Task: estimate the PBEsol ΔSCF on r²SCAN+rVV10 geometries result for a C atom (bonded to 3 H and In; C-In 2.16 Å) of intact adsorbed InMe3 on a-SiO2 functionalized with OH at 4.1 groups/nm² (at a coverage of 0.69/nm²) (remark: not checked against measurements; one small patch, and a learned potential made the glass; the surface is metastable, as it has a lower form).
Answer: core-level C 1s binding-energy shift (relative to C bonded to 3 H and In in gaseous InMe3) -0.74 eV

Q: What does r²SCAN ΔSCF on r²SCAN+rVV10 geometries give for a C atom (bonded to H, O and 2 C; C-O 1.41 Å, C-C 1.52 Å) of intact adsorbed Ti(OiPr)4 on hydroxylated (0001) surface of α-Al2O3 with a bridging OH density of 15.3 nm⁻² (at a coverage of 0.73/nm²) (remark: not checked against measurements)?
A: The core-level C 1s binding-energy shift (relative to C bonded to H, O and 2 C in gaseous Ti(OiPr)4) is -0.15 eV, the initial-state part of the C 1s shift (relative to C bonded to H, O and 2 C in gaseous Ti(OiPr)4) is 0.54 eV and the final-state (screening) part of the C 1s shift (relative to C bonded to H, O and 2 C in gaseous Ti(OiPr)4) is -0.69 eV.

Q: What does r²SCAN ΔSCF on r²SCAN+rVV10 geometries give for a C atom (in C6H18HfN3; bonded to 3 H and N; one of 6 alike) of the adsorbed product of the step Hf(NMe2)4 → Hf(NMe2)3* + NMe2* on clean InP(110) slab (at a coverage of 0.68/nm²) (remark: not checked against measurements; the product may have lower forms)?
A: The core-level C 1s binding-energy shift (relative to C bonded to 3 H and N in gaseous Hf(NMe2)4) is -0.04 eV, the initial-state part of the C 1s shift (relative to C bonded to 3 H and N in gaseous Hf(NMe2)4) is 1.16 eV and the final-state (screening) part of the C 1s shift (relative to C bonded to 3 H and N in gaseous Hf(NMe2)4) is -1.20 eV.

Task: estimate the r²SCAN ΔSCF on r²SCAN+rVV10 geometries result for a C atom (bonded to 3 H and C; one of 3 alike) of intact adsorbed NEt3 on clean TiN(100) slab (at a coverage of 0.86/nm²) (remark: not checked against measurements; the hole is probably overscreened in this small cell).
Answer: core-level C 1s binding-energy shift (relative to C bonded to 3 H and C in gaseous NEt3, after adding the adsorbate-free surface's work function) -1.29 eV and final-state (screening) part of the C 1s shift (relative to C bonded to 3 H and C in gaseous NEt3, after adding the adsorbate-free surface's work function) -2.18 eV

Task: estimate the PBEsol ΔSCF on r²SCAN+rVV10 geometries result for a C atom (in C2H6Al; bonded to 3 H and Al, and to Hf of the surface) of reacted AlMe3 (split into C2H6Al (on Hf and O) and CH3 (on Hf)) on clean (001) face of HfO2 in the monoclinic phase (at a coverage of 0.95/nm²) (remark: not checked against measurements; the surface is metastable, as it has a lower form; other products may be lower).
Answer: core-level C 1s binding-energy shift (relative to C bonded to 3 H and Al in gaseous AlMe3) -0.36 eV

Q: What does PBEsol ΔSCF on r²SCAN+rVV10 geometries give for a C atom (in C2H6Ga; bonded to 3 H and Ga; one of 2 alike) of the adsorbed product of the step GaMe3 → GaMe2* + Me* on Ir(111) (clean surface) (at a coverage of 0.98/nm²) (remark: not checked against measurements; the product may have lower forms)?
A: The core-level C 1s binding-energy shift (relative to C bonded to 3 H and Ga in gaseous GaMe3, after adding the adsorbate-free surface's work function) is -1.26 eV.

Q: What does r²SCAN ΔSCF on HSE06 geometries give for a C atom (bonded to 1 H at 1.08 Å and 3 Si at 1.86 to 1.87 Å; bonded to the added H; 3.9 Å into the 4H-SiC from the interface at the Si face (0001) of 4H-SiC) at a Si vacancy with added 4 H (charge 0; 3.2 Å into the 4H-SiC from the interface at the Si face (0001) of 4H-SiC) in a stack of 4H-SiC slab with SiO2-covered polar surfaces (remark: atoms' shifts narrowly missed their lab check; one small model of the interface)?
A: The core-level C 1s binding-energy shift (relative to the same atom without the defect) is 0.07 eV.

Q: What does r²SCAN ΔSCF on r²SCAN+rVV10 geometries give for a C atom (in C4F3; bonded to 2 C, and to Ru of the surface) of reacted hexafluorobutadiene (split into 3 × F (on Al and Ru) and C4F3 (on Al and Ru)) on clean RuAl(110) slab (at a coverage of 1.00/nm²) (remark: not checked against measurements; other products may be lower)?
A: The core-level C 1s binding-energy shift (relative to C bonded to 2 C and F in gaseous C4F6, after adding the adsorbate-free surface's work function) is -5.13 eV, the initial-state part of the C 1s shift (relative to C bonded to 2 C and F in gaseous C4F6, after adding the adsorbate-free surface's work function) is -1.79 eV and the final-state (screening) part of the C 1s shift (relative to C bonded to 2 C and F in gaseous C4F6, after adding the adsorbate-free surface's work function) is -3.34 eV.